First-principles data

[GGA-PBEsol] NbCo3 (Fm-3m, no. 225), cell parameters taken from NbCu3: net magnetic moment = 0.94 μB/atom; vs experimental value: unstrained NbCo3 (C15, Fd-3m): saturation moment per atom = 0.128 μB
[LDA] Li2HPS4 (P1, no. 1), -2% [100] uniaxial strain: theoretical band gap = 2.50 eV